Task: estimate the hybrid DFT (HSE06) result for MgScSi6 (P4/mmm).
Answer: calculated band gap Eg 0.00 eV